First-principles data

Within PET-OMAD-S (machine-learned potential), NaIn$_2$LaP$_2$ (space group P$\bar{3}$m1, trigonal) is found to have a lowest optical-branch frequency at the BZ center (negative for an imaginary mode) of 53.46 1/cm. Within DFT (PBEsol), Mg$_2$ZnO$_3$ (space group I4/mmm, tetragonal) (under biaxial strain of +1% in the (100) plane) is found to have a lowest optical-branch frequency at the BZ center (negative for an imaginary mode) of 155.8 1/cm, a relative permittivity ε$_r$ (electronic contribution, averaged over directions) of 3.875 and an isotropically averaged refractive index n(λ → ∞) of 1.968. Within PET-MAD-S 1.6 (machine-learned potential), Sr$_3$W$_2$N$_6$ (space group I4/mmm, tetragonal) is found to have a lowest optical-branch frequency at the BZ center (negative for an imaginary mode) of -131.8 1/cm. Within DFT (PBEsol), TaNbWMo (space group F-43m) is found to have a lowest optical-branch frequency at the BZ center (negative for an imaginary mode) of 178.0 1/cm. VNi2S6 (space group C2/m) was studied in rVV10, where its lowest optical-branch frequency at the BZ center (negative for an imaginary mode) equals -175.9 1/cm. Within SevenNet-l3i5 (machine-learned potential), HfAgSi$_2$ (space group P4/nmm, tetragonal) is found to have a lowest optical-branch frequency at the BZ center (negative for an imaginary mode) of 42.19 1/cm. YNbSe$_4$ (space group I4$_1$/a, tetragonal) was studied in MACE-MPA-0+D3(BJ) (machine-learned potential), where its lowest optical-branch frequency at the BZ center (negative for an imaginary mode) equals -37.93 1/cm. Within MACE-MPA-0 (machine-learned potential), TiV5Cr2 (space group I4/mmm) is found to have a lowest optical-branch frequency at the BZ center (negative for an imaginary mode) of 153.5 1/cm.